DFT results

- FrCuThS3 (space group Cmcm): r2SCAN+rVV10 energy of formation -1.69 eV/atom